Q: What does PBEsol on r2SCAN geometries give for Re substituting for Si in tantalum disilicide (P6₂22, #180) (remark: not checked against measurements)?
A: The solution energy of Re relative to bulk Re and bulk Si is 2.46 eV.

Q: What does r2SCAN+rVV10 give for one H2O molecule in non-crystalline La₂Si₂O₇ (most favorable site in one cell, center to nearest glass atom 2 Å before insertion, shortest contact after insertion 1.51 Å for H–O) (remark: not checked against measurements; a learned potential made the glass; bonds of the glass change; for the intact gas, which may also react with the glass)?
A: The ΔE_sol (free gas → dissolved state, negative if exothermic) is -1.07 eV and the ZPE correction to the solution energy is 0.11 eV.

Task: estimate the PBEsol on r2SCAN geometries result for Zr substituting for Ru in Ru₂Al₃ (I4/mmm, #139) (remark: not checked against measurements).
Answer: solution energy of Zr relative to bulk Zr and bulk Ru 1.39 eV

Task: estimate the optB86b-vdW on r2SCAN geometries result for Cd substituting for Sc in ScAl (Pm3̄m, #221) (remark: not checked against measurements).
Answer: solution energy of Cd relative to bulk Cd and bulk Sc 1.21 eV

Task: estimate the RPBE on r2SCAN geometries result for Sb substituting for Co in cobalt disilicide (Fm3̄m, #225) (element-rich limits at μ_i = μ_i(pure element) or where a vacancy formation energy reaches zero, other compounds neglected) (remark: not checked against measurements).
Answer: solution energy of Sb under Co-rich conditions, relative to bulk Sb 3.82 eV and solution energy of Sb under Si-rich conditions, relative to bulk Sb 2.58 eV

Q: What does RPBE on r2SCAN geometries give for Cr substituting for Ti in TiTaN₂ (I4₁/amd, #141) (chemically ordered alloy) (remark: not checked against measurements)?
A: The solution energy of Cr relative to bulk Cr and bulk Ti is 2.64 eV.

Task: estimate the HSE06 on r2SCAN geometries result for atomic Ni incorporated interstitially in a-C:H ([H] = 36 at.%) (for q = 0, averaged over cells with only the lowest-energy site of each counted) (remark: not checked against measurements; the glass is a bond-switching model).
Answer: solution energy with a gas-phase Ni atom as reference -2.51 eV

Task: estimate the RPBE on r2SCAN geometries result for V interstitial in a-Ta₂N (initially placed in the largest voids and relaxed, averaged over sites) (remark: not checked against measurements; a learned potential made the glass; the glass settled further at some sites).
Answer: E_sol vs. bulk V -0.24 eV